AM05 run on AlAg2F5 (space group Immm, No. 71), (100) surface plane, slab thickness = 9.2 Å (remark: doubtful: it includes the strain energy of another functional's geometry) finished: surface energy = 0.58 J/m²
LDA run on Ga3In3Sc2N8 (space group Cm, No. 8), neutral point defect In_Ga (site 2 of 3), 32-atom supercell, elemental reference states (remark: doubtful: it includes the strain energy of another functional's geometry) finished: formation energy = 0.89 eV